Relaxed structures from a DFT study of the gas-phase abstraction Ti(CH3CH(CH3)O)4 + OH → Ti(CH3CH(CH2)O)(CH3CH(CH3)O)3 + H2O

They can include metastable forms and fragments. Learned potentials proposed many of the starting structures.

The products' complex (12 C, 29 H, 5 O and 1 Ti atoms, doublet), relaxed in ωB97X-D3(BJ):
47
pbc="F F F"
Ti 0.886 -0.186 -0.233
C 1.757 1.445 -3.301
H 2.84 1.278 -3.2
H 1.579 2.046 -4.207
H 1.267 0.466 -3.423
C 1.213 2.155 -2.068
H 1.734 3.124 -1.954
C -0.287 2.416 -2.147
H -0.639 2.908 -1.227
H -0.835 1.466 -2.268
H -0.529 3.063 -3.005
O 1.515 1.399 -0.898
C -0.858 -3.146 -0.827
H -1.597 -3.897 -1.148
H -1.297 -2.551 -0.01
H 0.028 -3.672 -0.439
C -0.469 -2.235 -1.986
H -0.031 -2.85 -2.794
C -1.658 -1.46 -2.542
H -2.436 -2.146 -2.915
H -1.342 -0.812 -3.374
H -2.099 -0.829 -1.753
O 0.543 -1.332 -1.572
C -1.686 0.332 2.781
H -2.345 0.969 3.393
H -0.713 0.248 3.287
H -2.136 -0.672 2.713
C -1.508 0.928 1.391
H -1.041 1.924 1.482
C -2.823 1.042 0.629
H -3.524 1.7 1.166
H -2.656 1.46 -0.375
H -3.29 0.05 0.521
O -0.616 0.108 0.649
C 1.989 -0.081 3.165
H 2.031 -0.234 4.247
H 1.503 2.507 0.57
H 1.826 0.924 2.764
C 2.242 -1.233 2.247
H 3.29 -1.576 2.383
C 1.324 -2.428 2.534
H 1.442 -2.77 3.574
H 0.273 -2.14 2.377
H 1.57 -3.262 1.859
O 2.122 -0.845 0.893
O 1.303 2.999 1.39
H 2.141 3.398 1.648

The reactants' complex (12 C, 29 H, 5 O and 1 Ti atoms, doublet), relaxed in ωB97X-D3(BJ):
47
pbc="F F F"
Ti -0.534 0.776 0.279
C 2.808 2.312 -1.517
H 2.792 3.402 -1.67
H 3.672 1.885 -2.049
H 2.894 2.085 -0.446
C 1.53 1.663 -2.091
H 1.584 0.577 -1.899
C 1.333 1.957 -3.575
H 2.159 1.516 -4.155
H 1.308 3.043 -3.758
H 0.387 1.517 -3.922
O 0.498 2.216 -1.346
C 3.005 -1.171 0.946
H 3.463 -1.899 1.634
H 2.719 -1.698 0.022
H 3.76 -0.41 0.691
C 1.784 -0.513 1.579
H 1.039 -1.295 1.822
C 2.12 0.246 2.857
H 1.212 0.713 3.271
H 2.545 -0.427 3.619
H 2.851 1.044 2.647
O 1.208 0.379 0.639
C -0.463 -2.184 -1.424
H -0.224 -2.198 -0.349
H -0.798 -3.192 -1.714
H 0.457 -1.947 -1.983
C -1.54 -1.142 -1.719
H -2.436 -1.384 -1.114
C -1.93 -1.113 -3.193
H -2.342 -2.083 -3.511
H -1.047 -0.888 -3.814
H -2.686 -0.334 -3.372
O -1.087 0.148 -1.342
C -1.988 -0.952 3.648
H -1.857 -2.021 3.417
H -1.034 -0.562 4.035
H -2.75 -0.854 4.438
C -2.405 -0.189 2.397
H -2.518 0.884 2.641
C -3.711 -0.702 1.8
H -3.612 -1.765 1.525
H -3.967 -0.13 0.895
H -4.538 -0.602 2.521
O -1.376 -0.302 1.426
O -1.186 2.389 0.858
H -1.099 3.207 0.358
